Calculated properties

rev-vdW-DF2 gives CoCp(CO)2 adsorbed on Si-terminated CoSi2(111) precovered with 3.4 (Cp) per nm² (1.49 nm² cell) (remark: this method missed its lab check on clean surfaces; the search may have missed a lower arrangement of the layer) an adsorption energy E_ads (negative = bound) of -0.64 eV.
PBEsol on r²SCAN+rVV10 geometries predicts that a ferroelectric Pca2_1 HfO2(001) film sandwiched between Mo(110) electrodes under short-circuit conditions (8 cation planes thick, bcc Mo strained to fit the film, abrupt single-domain model, polarization counted from cubic fluorite, with 1/2 O removed for each outermost cation at its top interface, polarized away from the top interface) (remark: not checked against measurements) has an out-of-plane electric field E_film (negative if opposed to the polarization P) of 4.2 MV/cm.
r²SCAN+rVV10//rev-vdW-DF2 gives the reaction CpH* → (Cp)* + H* on Al/Cu-terminated η2-CuAl(001) (axes b < c < a) (remark: not checked against measurements) a reaction energy for separately adsorbed reactants and products of 0.29 eV.
PBEsol (partly with r²SCAN force constants) + T-matrix predicts that a Pd_C center in cubic diamond (C) (charge +1, 1 unpaired electron) (remark: not checked against measurements; leaves out scattering by the defect's spin or reorientation; rough, as its spin state depends on the k-points) has a minimum resonant phonon-scattering frequency, sharp or broad, from the phase shifts δ(ω) of 3.7 THz.
r²SCAN on HSE06 geometries predicts that Cd on Ge's site in diamond-cubic Ge (Fd-3m) (at the measured lattice, charge -1, spin 1/2, about Cs symmetry, nucleus: Ge with 3 Ge at 2.42 to 2.43 Å and 1 Cd at 2.58 Å, with the most spin) (remark: probably depends on the cell's size; sensitive to the k-mesh; the isotropic part lacks core polarization) has an isotropic ⁷³Ge hyperfine constant of -25.9 MHz and a b(⁷³Ge) (hyperfine tensor with A∥ = a + 2b) of -10.4 MHz.
CCSD(T)//ωB97X-D3(BJ) gives the gas-phase dissociative ionization e⁻ + GeH3(SMe) → GeH3 + SMe⁺ (rearranged) + 2 e⁻ (remark: not checked against measurements) a 0 K thermochemical limit for the reaction of 11.03 eV.
r²SCAN-D4/SMD//B3LYP-D4 predicts that the HF-induced splitting of the Si–N bond in a water-solvated silicon nitride cluster (SiF3-N(SiH3)2) (2 further explicit waters, etchant at 1 mol/L, associative path) (remark: this method missed its lab check; ωB97M-V's Si-N barriers are far below those from measured etch rates) has an activation free energy at 25 °C (largest rise from the reactants or any earlier minimum) of 26.1 kJ/mol and a log10(k_Eyring/s⁻¹) per bond at 25 °C with 1 mol/L etchant of 8.2.
r2SCAN gives oxygen vacancy near the HfO2/Si(001) interface (2.7 Å into the amorphous HfO2 from interface 1, the upper (001) face of Si against HfO2) (remark: one site in one model; shallow levels aren't counted; a nearby site is lower; a lower state of another sort isn't counted; a lower structure may be missing) a charge state of lowest formation energy over the whole Si band gap of 2 e.
PBEsol gives the band of the Mo-O stretch of O bonded to two Cu and Mo (one mode per cell) at the reacting site after the step MoO2Cl2 → MoO2Cl* + Cl* on clean Cu(110) (1.1 nm² cell) (remark: not checked against measurements; the product may have lower forms) a surface-normal component of the infrared intensity per cell of 1.5 km/mol.
optB88-vdW//rev-vdW-DF2 gives H loss from H2O* to give OH* and H* on the Si-terminated (111) facet of NiSi2 already carrying 15.6 Si adatoms per nm² (1.15 nm² cell) (remark: the same calculation in rev-vdW-DF2 missed its lab check on clean surfaces' barriers; the surface itself rearranges; it binds differently on the clean surface) a transition-state energy relative to that on the clean surface, both referenced to the gas phase of -0.18 eV.
ωB97X-D3(BJ) predicts that gaseous P(SiMe3)Cl2⁺ (doublet, cation of: dichloro(trimethylsilyl)phosphine) has a r(P-Si) of 2.388 Å, a central atom–ligand distance d(P–Cl) of 1.971 Å, a Cl–P–Cl interatomic angle of 107 deg and a Cl–P–Si angle of 110 deg.
transition-state theory on RPBE//r²SCAN+rVV10 gives the reaction AlMe3 → AlMe2* + Me* (dissociative adsorption) on MgO(100) surface, no adsorbates or surface termination groups (1.41 nm² cell) (remark: r2SCAN+rVV10 missed its lab check on barriers) a log10 k_ads→TS (k in s⁻¹) at 100 °C of -12.8, a log10 k_ads→TS (k in s⁻¹) at 200 °C of -7.3, a log10 k_ads→TS (k in s⁻¹) at 300 °C of -3.6 and a log10 k_ads→TS (k in s⁻¹) at 400 °C of -1.1.
HSE06 predicts that a-SnO2 with interstitial H (mean over 3 sites with 2 Sn around the site, Fermi level at the conduction band minimum, against ½H2) (remark: a learned potential made the glass; not checked against measurements) has a formation energy of the defect with charge -1 (non-hydride configurations excluded at charge -1) of 1.47 eV.
PBEsol predicts that KTaO3 (Pm-3m, cubic) (cubic perovskite structure, in tension along [111], other stresses relaxed) (remark: past the first instability in r2SCAN) has a tensile Cauchy stress σ at a strain of 15% of 34.4 GPa, a tensile Cauchy stress σ at a strain of 17.5% of 39.4 GPa, a tensile Cauchy stress σ at a strain of 20% of 44.2 GPa, a tensile Cauchy stress σ at a strain of 22.5% of 48.7 GPa, a tensile Cauchy stress σ at a strain of 25% of 52.8 GPa and a tensile Cauchy stress σ at a strain of 27.5% of 56.7 GPa.
a mean-field microkinetic model on rev-vdW-DF2 (worse than guessing on published processes) gives the thermal ALD cycle MoCl5 → purge → SiCl4 → purge → H2 → purge for Mo5Si3 on the Si-terminated (110) surface of Mo5Si3 (doses: 10 Pa for 2 s then 100 Pa for 10 s then 100 Pa for 10 s, with 5 s purges) (remark: this model missed its lab check; saturation is unsure, as dense layers rebuild the surface; no growth of Mo5Si3; that may be false, as this functional puts deposition too far uphill) a net Mo GPC at 300 °C of 0.00 atoms/nm², a net Si GPC at 300 °C of 0.00 atoms/nm², a net Mo GPC at 400 °C of 0.00 atoms/nm² and a net Si GPC at 400 °C of 0.00 atoms/nm².
harmonic transition-state theory on RPBE//rev-vdW-DF2 gives Cl loss from SiH3Cl* to give SiH3* and Cl* on the Si-terminated (112) facet of tetragonal-phase WSi2 already covered by 8.0 Cl adatoms per nm² (1.24 nm² cell) (remark: the layer has a lower arrangement that the search missed; the surface itself rearranges; may include a further rebuilding of the surface) a decadic logarithm of the reactive sticking coefficient at 300 °C in the absence of blocking by the layer of -35.4.
PBE0-D3(BJ)//ωB97X-D3(BJ) predicts that the gas-phase abstraction Sn(CH3)4 + Cl → Sn(CH2)(CH3)3 + HCl has a ΔH_r(T = 298 K) of -6.5 kJ/mol.
r²SCAN ΔSCF gives an added O atom (bonded to 1 Ta at 2.02 Å and 2 Hf at 2.12 Å; 1.9 Å into the amorphous HfO2 from the electrode's outer plane) at interstitial O (1.9 Å into the amorphous HfO2 from the electrode's outer plane) in a stack of sandwich of non-crystalline HfO2 between TaN(001) slabs (oxygen content raised by 4.8 atoms per nm²) (remark: atoms' shifts narrowly missed their lab check; one small model of the interface; the stack has a lower, rebuilt form; includes a wider rearrangement of the stack; the shift's zero is unsure by a few tenths of an eV) an O 1s binding energy minus its average over sites 3 to 5.5 Å from the metal in amorphous HfO2 without the defect of -0.99 eV.
r2SCAN gives a Zn atom (bonded to 4 O; 2.75 Å from the defect) at an O vacancy holding one H (charge +1; as H on metal; the missing O was bonded to 1 Ga and 2 Zn; nearest metals Zn at 1.7 Å, Zn at 1.9 Å, Ga at 2.4 Å, Zn at 2.8 Å and Zn at 2.8 Å) in amorphous Ga-Zn-O with Ga:Zn = 1:5 (remark: not checked against measurements; a learned potential made the glass; without the cell's charged background, about 0.2 eV higher per unit of positive charge; with the core hole its sign may differ) an initial-state Zn 1s core-level binding energy shift relative to the Zn average in the defect-free film of -0.13 eV and a Zn 1s BE shift (initial state only, same atom, defective minus pristine) of 0.18 eV.
r2SCAN gives an O atom (bonded to 4 Zn; 2.93 Å from the defect) at an O vacancy (charge +2; the missing O was bonded to 3 Zn; nearest metals Zn at 2.1 Å, Zn at 2.7 Å, Zn at 2.7 Å, Ga at 3.2 Å and Zn at 3.3 Å) in amorphous Ga-Zn-O with Ga:Zn = 1:2 (remark: such values missed their lab check; a learned potential made the glass; includes a lasting rearrangement of the glass) a C_Q (e²qQ/h) of ¹⁷O of 2.22 MHz and a η (EFG) of 0.66.
RPBE on rescaled r²SCAN geometries gives the Cu-Cu pair (Cu on Al's site) in Al (Fm-3m) (108-site supercell) (remark: the same calculation in r2SCAN missed its lab check on indium's pairs in Cu and Ag; may not be converged with the k-mesh) an E_bind for the most energetically favourable geometry found (positive if bound) of 0.044 eV.
rev-vdW-DF2 gives HCl adsorbed on the Cl-precovered (7.7 nm⁻²), Al/Co-terminated CoAl(110) surface (0.91 nm² cell) a Cl-H bond length of the adsorbed species of 1.30 Å.
r2SCAN predicts that an O atom (bonded to 1 Ga and 2 Zn; 2.67 Å from the defect) at an O vacancy with one H 2.7 Å away (charge -1; as H on metal; the missing O was bonded to 1 Ga and 2 Zn; the metals nearest to the vacant site are Ga at 1.4 Å, Zn at 1.8 Å, Ga at 2.9 Å, Zn at 3.4 Å and Ga at 3.7 Å) in low-density non-crystalline InGaZnO4 (mass density 5.53 g/cm³) (remark: not checked against measurements; a learned potential made the glass; metals trap two of the electrons, and in HSE06 such forms are almost never as stable as charge +1; without the cell's charged background, about 0.2 eV higher per unit of positive charge; with the core hole its sign may differ) has an initial-state O 1s core-level binding energy shift relative to the O average in the defect-free film of -0.46 eV and an O 1s BE shift (initial state only, same atom, defective minus pristine) of -0.45 eV.
PBEsol ΔSCF on HSE06 geometries gives an As atom (bonded to 1 O at 2.00 Å, 1 Ga at 2.51 Å and 1 In at 2.70 Å; bonded to the added O; 1.1 Å into the In0.5Ga0.5As from the interface) at an As dangling bond (backed by one Al, one Ga and one In) with added OH (charge 0; 0.6 Å into the In0.5Ga0.5As from the interface) in a stack of Al2O3 on As-terminated In0.5Ga0.5As(001) (remark: atoms' shifts narrowly missed their lab check; one small model of the interface; the alloy is an ordered stand-in) an As 3d CLS vs. the mean BE in the defect-free In0.5Ga0.5As interior of 0.84 eV, an As 3d core-level shift in the initial-state approximation, relative to the average for atoms inside the In0.5Ga0.5As in the absence of the defect of 0.86 eV and a core-hole relaxation part of the As 3d chemical shift with respect to the mean line inside the defect-free In0.5Ga0.5As of -0.02 eV.
HSE06 ΔSCF on r²SCAN+rVV10 geometries gives an O atom (bonded to C, and to Al of the surface) of intact adsorbed HCHO on bare α-Al2O3(0001) (coverage 0.73 per nm²) (remark: not checked against measurements) an O 1s binding energy shift relative to O bonded to C in gas-phase HCHO of -3.31 eV.
HSE06 on r²SCAN geometries gives an O atom (of a hydroxyl; neighbours Ga at 1.89 Å (which has 4 O), Zn at 2.09 Å (4 O), Zn at 2.45 Å (5 O); H at 0.990 Å; 0.99 Å from the defect) at interstitial H (charge -1; as a hydroxyl; nearest metals Ga at 2.2 Å, Ga at 2.2 Å, Zn at 2.4 Å, Ga at 2.9 Å and Ga at 3.1 Å) in amorphous Ga-Zn-O with Ga:Zn = 2:1 (remark: such values missed their lab check; a learned potential made the glass; metals trap two of the electrons; the sign means little, as η is near 1) a C_Q (e²qQ/h) of ¹⁷O of 4.16 MHz and a η (EFG) of 0.94.
rev-vdW-DF2 gives the band of the Hf-O stretch of OH bonded to Hf (one mode per cell) at the reacting site before the step O-H* + O-MoO2Cl* → (O)2MoO2* + HCl (earlier: MoO2Cl2 binds at O-H and loses Cl as HCl) on HfO2(-111) (monoclinic, hydroxylated, terminal OH 2.3/nm², bridging OH 2.3/nm²) (1.3 nm² cell) (remark: other bonds also changed, which the equation doesn't show) an average bond length for the stretching mode of 2.044 Å.
PBE0-D3(BJ)//ωB97X-D3(BJ) predicts that the gas-phase dissociative electron attachment e⁻ + Pt(CO)2(NCMe) → Pt(CO)2⁻ + MeCN (NCMe: acetonitrile) (remark: not checked against measurements) has a 0 K thermochemical limit for the reaction of -0.52 eV.
ωB97M-V/C-PCM//B3LYP-D4 gives the Ge-Si hydrolysis step in acidic wet etching of SiGe (modeled by the GeH(OH)2-SiH3 cluster) with aqueous H3O⁺ (3 further explicit waters, etchant at 1 mol/L, dissociative path) (remark: this method missed its lab check; the change with temperature is unreliable; probably too high, as the hydronium must stay beside the bond; ωB97M-V's barriers for Ge and SiGe are far above those from measured etch rates) a log10(k_Eyring/s⁻¹) per bond at 80 °C with 1 mol/L etchant of -19.9 and a log10(k_Eyring/s⁻¹) per bond at 160 °C with 1 mol/L etchant of -15.7.
ωB97X-D3(BJ) predicts that the transition state of the gas-phase ligand exchange W(CH3)6 + Si2H6 → WH(CH3)5 + CH3SiH2SiH3 (singlet path) has a magnitude of the imaginary vibrational frequency of 137 cm-1, an additional inter-reactant W–Si bond distance of 2.95 Å, a Mayer bond order of the additional W–Si bond between the two reactants of 0.31 and a Hirshfeld fragment charge (first reactant) of 0.10 e.
HSE06 on r²SCAN geometries gives Cd-substituted InAlP2 (P-4m2, 6.25% of In atoms replaced, dopant density 6.8×10²⁰ cm⁻³) (ordered alloy, periodic array of neutral dopants, at the undoped r2SCAN lattice, no spin-orbit coupling) (remark: not checked against measurements) a depth of E_F below the valence-band edge for rigid undoped-host bands with the same hole count of 0.219 eV and a DOS(E_F) of the pristine host under equivalent rigid-band hole doping of 6.5e+21 per eV per cm³.
rev-vdW-DF2//r²SCAN+rVV10 predicts that the reaction H2 → H* + H* (dissociative adsorption) on bare siloxane-terminated α-quartz SiO2(0001) (1.44 nm² cell) (remark: r2SCAN+rVV10 missed its lab check on barriers; another bond may react more easily; may be largely strain) has an E_a (from the adsorbed state) of 3.18 eV, a ΔE‡ relative to separated reactants of 3.13 eV and an activation energy of the backward reaction of 0.75 eV.